First-principles data

An oxygen interstitial defect complexed with a lattice vacancy in diamond cubic Si in Fd-3m, No. 227 (charge +1, spin 1/2, about C2v symmetry, nucleus: Si with 3 Si at 2.32 to 2.33 Å, with the most spin, mean of 2 alike) was studied in r2SCAN on HSE06 geometries, where its Voronoi atomic spin population ρ equals 0.344 electrons.